Computed values

Compound  Space group  Case  Theory  Distance from Si to O (the 7th nearest O among the neighbors of Si and of its starting site) [Å]  Stretching force constant between Si and O (the 7th nearest O among the neighbors of Si and of its starting site) [eV/Å²]
monoclinic HfO2  P21/c, #14  Si replacing Hf, neutral, Si relaxed off-center  HSE06  2.90  -1.5